First-principles data

At the r²SCAN+rVV10 level, a surface Hf atom (bonded to 6 O, and to C of the adsorbate; 1.6 Å below the adsorbate-free surface's top heavy atom) beside intact adsorbed RuCp2 on hydroxylated monoclinic HfO2(-111) surface (2.3 terminal OH/nm², 2.3 bridging OH/nm²) (adsorbate coverage of 0.76 per nm²) shows a distance from Hf to its nearest bonded O neighbour of 2.03 angstrom, a longest Hf-O bond distance of 2.21 angstrom and a length of the Hf-C bond to the adsorbed species of 2.86 angstrom.
According to r²SCAN+rVV10, a Hf atom (in C7H12HfNO2; bonded to 2 O, N and 5 C, and to O of the surface) of the adsorbed product of the step O-Hf(C5H5)(NMe2)2* + H2O2 → O-Hf(C5H5)(NMe2)(OOH)* + HNMe2 (earlier: HfCp(NMe2)3 binds at O-H and loses NMe2 as HNMe2) on SiO2(101) (α-cristobalite, single SiOH: 4.9 nm⁻²) (adsorbate coverage of 0.61 per nm²) (remark: the product may have lower forms) has a distance from Hf to its nearest bonded O neighbour of 1.99 angstrom, a longest Hf-O bond distance of 2.23 angstrom, a r(Hf-N) of 2.08 angstrom, a distance from Hf to its nearest bonded C neighbour of 2.49 angstrom, a longest Hf-C bond distance of 2.55 angstrom and a d(Hf–O_surf) of 1.99 angstrom.